{"compound": "unsupported (101) thin film of I41/amd anatase TiO2 with a thickness of 6 metal-atom layers", "system": "2×1 cell, bare, doped with 2 Lu for Ti and 1 O vacancy per 39 Å² cell, dopants in the second cation layer", "method": "PBEsol on r2SCAN+rVV10 geometries", "remark": "the same calculation in r2SCAN+rVV10 missed its lab check", "Lu dopant segregation energy referenced to the mid-film position, negative for favorable segregation [eV per Lu]": 0.050}
{"compound": "free-standing (001) slab of polar orthorhombic (Pca21) ZrO2 with 6 cation layers", "system": "polar axis c, 1×2 cell, with 2 × (OH⁻ added on the positive face and H⁺ added on the negative face), doped with 2 Lu for Zr and 1 O vacancy per 53 Å² cell, dopants in the outermost cation layer at the polarization's negative face", "method": "LDA on r2SCAN+rVV10 geometries", "remark": "the same calculation in r2SCAN+rVV10 missed its lab check; the doped film is only metastable with the dopants in the middle; includes a rearrangement of a face with the dopants in the middle", "Lu dopant segregation energy referenced to the mid-film position, negative for favorable segregation [eV per Lu]": -0.149}
{"compound": "slab model of the monoclinic Hf0.5Zr0.5O2 (001) surface (P21/c, free-standing, 6 cation layers)", "system": "Hf and Zr in alternate planes, 2×1 cell, bare, doped with 2 Lu for Hf and 1 O vacancy per 53 Å² cell, dopants in the outermost cation layer at the face with the lower vacuum level before doping", "method": "one-shot HSE06 on r2SCAN+rVV10 orbitals and geometries", "remark": "the same calculation in r2SCAN+rVV10 missed its lab check", "Lu dopant segregation energy referenced to the mid-film position, negative for favorable segregation [eV per Lu]": -0.570}